Calculated properties

amorphous Al2O3 with 7.2×10¹⁴ OH/cm², inhibitor layer of benzotriazole (bound by benzotriazole + OH* → C6H4N3* + H2O), in-plane cell area 1.11 nm²; rev-vdW-DF2//r2SCAN+rVV10 (remark: r2SCAN+rVV10 missed its lab check on layers' densities and losses; one patch of a glass that a learned potential made; the slab has a lower form); maximum coverage before sites run out or added molecules gain over 0.8 eV less than the first: 3.6 molecules per nm²
amorphous SiO2 with 4.1 OH per nm², inhibitor layer of 1-hexyne (bound by BuCCH + H* → C6H11*), 1.45 nm² cell; HSE06-D3(BJ)//r2SCAN+rVV10 (remark: r2SCAN+rVV10 missed its lab check on layers' densities and losses; one patch of a glass that a learned potential made; the slab has a lower form; this layer may not form); maximum coverage before sites run out or added molecules gain over 0.7 eV less than the first: 3.4 molecules per nm²
clean Cu(111) surface, inhibitor layer of trimethoxy(propyl)silane (bound by Si(nPr)(OMe)3 → SiC6H15O3* + ½ H2), in-plane cell area 1.48 nm²; RPBE//r2SCAN+rVV10 (remark: r2SCAN+rVV10 missed its lab check on layers' densities and losses; the full layer is bonded otherwise than a lone molecule; the full layer is unfavourable at 200 °C and 100 Pa; this layer may not form); maximum coverage before sites run out or added molecules gain over 0.5 eV less than the first: 1.3 molecules per nm²
clean Ru(0001) surface, inhibitor layer of (dimethylamino)dimethyl(3,3,3-trifluoropropyl)silane (bound by SiMe2(C2H4CF3)(NMe2) → SiC7H15NF3* + ½ H2), in-plane cell area 1.57 nm²; rev-vdW-DF2//r2SCAN+rVV10 (remark: r2SCAN+rVV10 missed its lab check on layers' densities and losses); maximum coverage before sites run out or added molecules gain over 1.3 eV less than the first: 1.9 molecules per nm²
clean Mo(110) surface, inhibitor layer of butanethiol (bound by BuSH → C4H9S* + ½ H2), in-plane cell area 1.54 nm²; rev-vdW-DF2//r2SCAN+rVV10 (remark: r2SCAN+rVV10 missed its lab check on layers' densities and losses); maximum coverage before sites run out or added molecules gain over 2.0 eV less than the first: 5.9 molecules per nm²
amorphous HfO2 with 6.7×10¹⁴ OH/cm², inhibitor layer of trimethoxy(phenyl)silane (bound by SiPh(OMe)3 + H* → SiC8H11O2* + CH4O), in-plane cell area 1.19 nm²; optB88-vdW//r2SCAN+rVV10 (remark: r2SCAN+rVV10 missed its lab check on layers' densities and losses; one patch of a glass that a learned potential made; sensitive to the site); maximum coverage before sites run out or added molecules gain over 1.1 eV less than the first: 2.5 molecules per nm²
clean W(110) surface, inhibitor layer of phenol (bound by phenol → C6H5O* + ½ H2), in-plane cell area 1.48 nm²; r2SCAN+rVV10 (remark: this method missed its lab check on layers' densities and losses); maximum coverage before sites run out or added molecules gain over 2.0 eV less than the first: 2.7 molecules per nm²
bare TiN(100), inhibitor layer of aniline (bound by aniline → C6H6N* + ½ H2), 1.78 nm² cell; optB88-vdW//r2SCAN+rVV10 (remark: r2SCAN+rVV10 missed its lab check on layers' densities and losses; its electronic state is in doubt); maximum coverage before sites run out or added molecules gain over 0.7 eV less than the first: 4.5 molecules per nm²
amorphous Si2N2O with 1.7 NH2, 3.4 OH and 3.4 NH per nm², inhibitor layer of butanethiol (bound by BuSH + NH2* → C4H9S* + NH3), 1.18 nm² cell; r2SCAN+rVV10 (remark: this method missed its lab check on layers' densities and losses; another form might fill its gaps; one patch of a glass that a learned potential made; the slab has a lower form; this layer may not form); maximum coverage before sites run out or added molecules gain over 0.6 eV less than the first: 1.7 molecules per nm²
hydroxylated monoclinic ZrO2(-111) with 4.5 bridging OH nm⁻², inhibitor layer of (dimethylamino)trimethylsilane (bound by SiMe3(NMe2) + H* → SiC3H9* + C2H7N), in-plane cell area 1.33 nm²; rev-vdW-DF2//r2SCAN+rVV10 (remark: r2SCAN+rVV10 missed its lab check on layers' densities and losses); maximum coverage before sites run out or added molecules gain over 0.5 eV less than the first: 3.0 molecules per nm²
NH2/NH-terminated amorphous Si3N4 (4.3 NH2/nm², 4.3 NH/nm²), inhibitor layer of benzaldehyde (bound by benzaldehyde + H* → C7H7O*), in-plane cell area 1.16 nm²; optB88-vdW//r2SCAN+rVV10 (remark: r2SCAN+rVV10 missed its lab check on layers' densities and losses; one patch of a glass that a learned potential made; the slab has a lower form; this layer may not form); maximum coverage before sites run out or added molecules gain over 0.5 eV less than the first: 4.3 molecules per nm²
amorphous TiO2 with 4.1 OH per nm², inhibitor layer of (dimethylamino)trimethylsilane (bound by SiMe3(NMe2) + H* → SiC3H9* + C2H7N), 1.46 nm² cell; r2SCAN+rVV10 (remark: this method missed its lab check on layers' densities and losses; one patch of a glass that a learned potential made); maximum coverage before sites run out or added molecules gain over 0.7 eV less than the first: 3.4 molecules per nm²
bare C54-TiSi2(001), inhibitor layer of butylphosphonic acid (bound by BuPO3H2 → PC4H10O3* + H*), 1.57 nm² cell; optB88-vdW//r2SCAN+rVV10 (remark: r2SCAN+rVV10 missed its lab check on layers' densities and losses; sensitive to the site; the slab has a lower form); maximum coverage before sites run out or added molecules gain over 1.7 eV less than the first: 3.8 molecules per nm²
amorphous WO3 with 4.1 OH/nm² (model of the native oxide on W), inhibitor layer of ethanol (bound by EtOH + OH* → C2H5O* + H2O), in-plane cell area 1.46 nm²; HSE06-D3(BJ)//r2SCAN+rVV10 (remark: r2SCAN+rVV10 missed its lab check on layers' densities and losses; another form might fill its gaps; one patch of a glass that a learned potential made; this layer may not form); maximum coverage before sites run out or added molecules gain over 0.5 eV less than the first: 3.4 molecules per nm²
adsorbate-free (010) face of NiSi (Miller indices referred to the Pnma cell with b shortest), inhibitor layer of butanethiol (bound by BuSH → C4H9S* + H*), in-plane cell area 1.13 nm²; r2SCAN+rVV10 (remark: this method missed its lab check on layers' densities and losses; the slab has a lower form); maximum coverage before sites run out or added molecules gain over 1.6 eV less than the first: 4.4 molecules per nm²
hexagonal La2O3(0001) surface with a hydroxyl density of 10.0 OH/nm², inhibitor layer of (dimethylamino)trimethylsilane (bound by SiMe3(NMe2) + H* → SiC3H9* + C2H7N), in-plane cell area 1.20 nm²; HSE06-D3(BJ)//r2SCAN+rVV10 (remark: r2SCAN+rVV10 missed its lab check on layers' densities and losses; the slab has a lower form; this layer may not form); maximum coverage before sites run out or added molecules gain over 0.5 eV less than the first: 2.5 molecules per nm²